Calculated properties

When a Br-on-Cl substitution (Br_Cl) in Eu2H3Cl (#164) (1 in 4) is calculated with GGA-PBEsol, the net spin moment of the cell is 56 μB and the largest spin moment on one atom is 6.649 μB.
We ran GGA-PBEsol on W4Al3InO16 (P-1) and found that its volume is 10.6 Å³/atom.
When face-centered cubic thulium is calculated with HSE06, the net moment is 1.00 μB/atom. In experiments on Tm (hcp, P63/mmc), the saturation moment per atom is 7.1 μB.
We ran HISS on the (100) surface of AuSnAs (C2) (13.3 Å film) (remark: doubtful: it includes the strain energy of another functional's geometry) and found that its surface energy is 0.61 J/m2.